## Cu2NiO4 (#15)
r²SCAN+U+rVV10 results
largest atom-resolved magnetic moment: 1.68 μ_B
saturation magnetisation μ_0M_s: 0.00 T
magnetic energy difference ΔE = E_other − EFM (lowest-energy other order): -12 meV per magnetic atom

## Mg16ReAs7N24 (#6)
r²SCANh results
ΔEf: -0.7 eV/atom